| crystal | space group | theory | electron band mass [m_0] |
|---|---|---|---|
| CsKTl2O2 | Cm | DFT-PBEsol | 0.44 |
| KRbMg3GeP4 | No. 3 | DFT (r2SCAN) | 0.44 |